Computed values

With r²SCAN, we obtain for a Zn atom (bonded to 5 O at 1.91 to 2.21 Å) in low-density a-InGaZnO4 model with ρ = 5.24 g·cm⁻³ (defect-free, quenched sample 1) (remark: such values missed their lab check; a learned potential made the glass) a C_Q(⁶⁷Zn) of -27.6 MHz and an electric field gradient asymmetry parameter of 0.86.
Calculations on the gas-phase dissociative ionization e⁻ + SiMe3(tBu) → SiMe3 + tBu⁺ + 2 e⁻ with r2SCAN-D4//ωB97X-D3(BJ) (remark: not checked against measurements) yield a 0 K thermochemical limit for the reaction of 9.88 eV.
Calculations on an ordered monolayer of the thiol C12H23F3S (R-SH → RS* + ½ H2, R = 12,12,12-trifluorododecyl) on pristine (0001) facet of Co with rev-vdW-DF2 (remark: not checked against measurements; a small difference, which magnifies errors) yield a reaction energy ΔE_r per molecule inserted into the monolayer (from 3.17 to 3.81 molecules/nm², negative if downhill) of -1.9 eV and a reaction energy ΔE_r per molecule inserted into the monolayer (from 3.81 to 4.76 molecules/nm², negative if downhill) of -2.9 eV.
With r2SCAN+rVV10, we obtain for a free-standing (111) slab of polar orthorhombic (Pca21) ZrO2 with 2 cation layers (polar axis c, in-plane lattice relaxed, with areas as cut, bare, faces named by its polarization as cut) (remark: not checked against measurements; the film left that phase as it relaxed, and what it became depends on the search) an average metal–oxygen bond distance for O bonded to 3 cations at the negatively poled surface of 2.13 Å, a mean atoms-in-molecules (AIM) charge per O atom bonded to 3 cations at the negative (P−) polar face of -1.32 e, an average metal–oxygen bond distance for O bonded to 4 cations at the negatively poled surface of 2.16 Å and a mean atoms-in-molecules (AIM) charge per O atom bonded to 4 cations at the negative (P−) polar face of -1.35 e.
Calculations on the aqueous cleavage of the Ge-O bond of Ge(OH)F2-OGe(OH)3 (a cluster model of GeO2) by F⁻ (3 further explicit waters, etchant at 1 mol/L, an alternative to the lowest path found, associative path) with PBE0-D3(BJ)/SMD//B3LYP-D4 (remark: this method missed its lab check) yield a Gibbs energy of activation at 25 °C taken as the largest increase from the reactants or any preceding minimum of 38.2 kJ mol⁻¹.
Calculations on a freestanding NW (wire axis ∥ [100], D = 0.98 nm) of PTa (I4_1md, No. 109) (16 atoms per repeat, as Ta8P8, 300 K, current along the wire) with r²SCAN (remark: not checked against measurements; magnetic here, unlike the bulk, perhaps spuriously) yield a ballistic Landauer conductance at μ − E_F = -0.2 eV of 1.48 G₀, a ballistic Landauer conductance at μ − E_F = -0.1 eV of 2.27 G₀, a ballistic Landauer conductance at μ − E_F = +0.1 eV of 1.62 G₀ and a ballistic Landauer conductance at μ − E_F = +0.2 eV of 2.60 G₀.
With r2SCAN + T-matrix, we obtain for Se on N's site in beta-Si3N4 (P63/m) (2c (on the threefold axis) N site, charge +1) (remark: not checked against measurements; the defect's scattering is probably a little low; a weak resonance can come from the cell's size; this method makes the pure crystal's conductivity far too high) a phonon-scattering resonance frequency f_res of 3.7 THz.
Calculations on Br/TiSi(210) (atomic adlayer, Si-terminated substrate, b < c < a) (0.97 nm² cell) with RPBE//rev-vdW-DF2 (remark: not checked against measurements) yield an average formation energy per adsorbed species at 1.0 per square nanometre, relative to Br2 in the gas phase of -1.66 eV, an average formation energy per adsorbed species at 2.1 per square nanometre, relative to Br2 in the gas phase of -1.64 eV, an average formation energy per adsorbed species at 4.1 per square nanometre, relative to Br2 in the gas phase of -1.59 eV, an average formation energy per adsorbed species at 6.2 per square nanometre, relative to Br2 in the gas phase of -1.38 eV, an average formation energy per adsorbed species at 7.2 per square nanometre, relative to Br2 in the gas phase of -1.30 eV and an average formation energy per adsorbed species at 8.2 per square nanometre, relative to Br2 in the gas phase of -1.13 eV.